Calculated properties

Compound; Case; Functional; Remark; E_seg,FS (substitutional site in bulk CoSi2, solute on the CoSi2 fracture surface, negative if favourable) [eV]
Ta-substituted Si site at the coincidence heterointerface of Si-terminated CoSi2(111) with two-layer graphene; 1 solute per 1.10 nm², 3:7 surface-cell coincidence, twist 10.9°, graphene strain 0.1% and 0.1%; r²SCAN+rVV10; "not checked against measurements; an idealized interface, with no sites tried inside the graphene"; -0.27